## ScCo3B2 (P6/mmm)
r2SCAN results
largest atomic moment: 0.55 μB
magnetisation: 0.00 T
size of the spin polarisation at Fermi level: 0.00 %
lead of parallel spins over the best other order: -12 meV per magnetic atom